DFT results

According to PBE+U, Zn4InCrO7 in P6_3/mmc, #194 has an atomic volume of 12.4 A^3/atom.